LaSeI in R-3m, (0001) slab
functional: HSE06, with the vacuum from r²SCAN+rVV10
HSE06 ionization potential of the most stable surface: 6.42 eV
electron affinity χ calculated with HSE06: 3.16 eV

SrWS4 in I-42m, (110) slab
functional: HSE06, with the vacuum from r²SCAN+rVV10
HSE06 ionization potential of the most stable surface: 6.25 eV
electron affinity χ calculated with HSE06: 4.69 eV

defect chalcopyrite CdIn2Se4 in I-4, (100) surface
functional: HSE06, with the vacuum from r²SCAN+rVV10
HSE06 ionization potential of the most stable surface: 7.00 eV
electron affinity χ calculated with HSE06: 5.14 eV

YOAt in R-3m, (0001) slab
functional: HSE06, with the vacuum from r²SCAN+rVV10
HSE06 ionization potential of the most stable surface: 5.12 eV
electron affinity χ calculated with HSE06: 2.86 eV

SrHgP2S6 in P312, (0001) slab
functional: HSE06, with the vacuum from r²SCAN+rVV10
HSE06 ionization potential of the most stable surface: 7.11 eV
electron affinity χ calculated with HSE06: 4.68 eV

AuOF in P21/c, (100) slab
functional: HSE06, with the vacuum from r²SCAN+rVV10
HSE06 ionization potential of the most stable surface: 9.54 eV
electron affinity χ calculated with HSE06: 7.10 eV

TiS2Cl2 in C2/m, (001) slab
functional: HSE06, with the vacuum from r²SCAN+rVV10
HSE06 ionization potential of the most stable surface: 6.65 eV
electron affinity χ calculated with HSE06: 4.74 eV

AuScO2 in R-3m, (01-12) slab
functional: HSE06, with the vacuum from r²SCAN
HSE06 ionization potential of the most stable surface: 5.45 eV
electron affinity χ calculated with HSE06: 2.50 eV